Computed values

orthorhombic CoPtSi2 (space group #26), (001) biaxial strain, ε_∥ = +2.25%, ε_⊥ = 0 by vdW-DF-cx => DOS near E_F (about ±0.2 eV) 0.208 states/eV per atom
Sc2AlN3 (space group P-3m1) by PBE => volume per atom 10.5 A^3/atom
tetragonal Li2ZnOSe (space group #123), uniaxial strain ε = +2.4% along [100] by PBE+U => strain energy per atom 2.204 meV atom⁻¹, uniaxial stress (tension positive) 2.228 GPa
hexagonal Ge3Hf3N8 (space group #174) by PBEsol => theoretical minimum direct energy gap 1.573 eV
monoclinic Mg10TlPb (space group #5) by PET-MAD-S 1.6 (machine-learned potential) => lowest q = 0 optical phonon frequency ν_opt (minus sign if imaginary) 44.63 cm⁻¹
hexagonal WAsI (space group #187), 1 GPa by r2SCAN => theoretical energy gap 0.00 eV
cubic Zr3Sn (space group #225) by PBE => enthalpy of formation -0.19 eV per atom
tetragonal SrZrO3 by HSE06 => theoretical energy gap 5.18 eV
Ti3Co3Ge2Si (space group P-62m) by PBEsol => magnetic moment 0.03 Bohr magnetons per atom
rhombohedral Na3H6AsO7 (space group #146) by MACE-MPA-0 (machine-learned potential) => elastic constant C44 22.07 GPa, Voigt-Reuss-Hill Poisson ratio ν_VRH 0.283, isotropic aggregate V_P 5.197 km s⁻¹, polycrystalline shear wave velocity 2.858 km s⁻¹, θ_D from elastic constants 439.9 K
tetragonal Ba2O3 (space group #109) by PBE+D3 (remark: without LO-TO splitting) => maximum zone-center phonon frequency (no LO-TO splitting) 845 cm⁻¹
trigonal Mo2Co2NiSi4 (space group #156), (0001) in-plane biaxial strain of -1.5% by PBE => DOS near E_F (about ±0.2 eV) 0.429 states/eV per atom
rhombohedral TaCu (space group #166) by EAM (force field) => volume per atom 14.3 A^3/atom
BiSbS3, atomically thin sheet by PBE => enthalpy of formation -0.28 eV per atom
tetragonal ordered Ga0.25Sc0.5In0.25N (space group #123) by r2SCAN (remark: doubtful: it includes the strain energy of another functional's geometry) => enthalpy of formation -1.04 eV per atom
orthorhombic ordered CsPbCl1.5I0.5Br (space group #25), (001) in-plane biaxial strain of +2% by PBEsol => harmonic average of the effective mass of holes over crystal directions 0.191 m_0, strain energy per atom 4.347 meV atom⁻¹, half-trace of the in-plane stress tensor (compression negative) 0.858 GPa